Computed values

DFT (r2SCAN) gives TaPd2P2 [P-3m1] an out-of-plane (c-axis) ρλ product of 10.63 10⁻¹⁶ Ω m².

rVV10 predicts that ordered MoS1.5Te0.5 [P3m1] has a DOS within ~0.2 eV of E_F of 0.401 states/eV per atom.

DFT (r2SCAN) gives PbSi7C8 [F-43m] an enthalpy of formation of 0.0 eV per atom.

DFT (r2SCAN) gives Mg2GaSn [I4/mmm] (at the lattice parameters of Mg2AlSn) an ab-plane ρ × λ of 7.331 10⁻¹⁶ Ω m² and an out-of-plane (c-axis) ρλ product of 9.463 10⁻¹⁶ Ω m².

rVV10 predicts that GeSbTe3 [P21/m] has a minimum optical phonon frequency ω_min at the Γ point (imaginary modes negative) of 33.09 cm-1.

rMS-RPBEl predicts that W3Cr [Pm-3n] has an enthalpy of formation of 0.2 eV per atom.

DFT (PBEsol) predicts that Ni2NbPO7 [Cm] (remark: not the ground state) has a magnetization M of 0.4 μB per atom.

DFT (LDA) gives NiIn4 [Pm-3m] a V/N of 23 Å^3/atom.

DFT (PBEsol) gives MnCd3Se4 [P-42m] (remark: doubtful) a hole eff. mass (directional harmonic avg.) of 0.318 m_e.

DFT (PBEsol) gives Au6Zn2Cu [P-1] a K_0 of 158 GPa.

DFT (r2SCAN) gives TiOsCoGa [F-43m] a V/N of 13 Å^3/atom.

PET-MAD-S 1.6 (machine-learned potential) gives CuCdGaSe3 [Cm] a V/N of 24 Å^3/atom.